Simulation summary

## rutile GeO2 (space group #136), Y substitutional on Ge, charge 0, spin 1/2, about Cs symmetry, nucleus: Ge with 6 O at 1.87 to 1.92 Å, 3.22 Å from the atom with the most spin
HSE06 hybrid DFT results
remark: the isotropic part lacks core polarization
⁷³Ge Fermi contact hyperfine interaction: 1.28 MHz
⁷³Ge dipolar hyperfine constant T (A∥ = a_iso + 2T): -0.06 MHz

## Ge-I, substitutional W impurity, at the measured lattice, charge -1, spin 1/2, about D2d symmetry, nucleus: Ge with 4 Ge at 2.45 Å, 4.01 Å from the atom with the most spin, mean of 4 alike
r2SCAN on HSE06 geometries results
remark: the isotropic part lacks core polarization
⁷³Ge Fermi contact hyperfine interaction: -19.3 MHz
⁷³Ge dipolar hyperfine constant T (A∥ = a_iso + 2T): -1.07 MHz